DFT results

formula	space group	method	elastic modulus C33 [GPa]	elastic modulus C44 [GPa]	νH	empirically predicted hardness HV [GPa]	longitudinal sound speed in the polycrystalline material [km/s]	transverse wave speed cT in a polycrystalline solid [km/s]
InAl4N5	I-4m2	PBEsol	250.5	137.1	0.277	14.71	8.592	4.771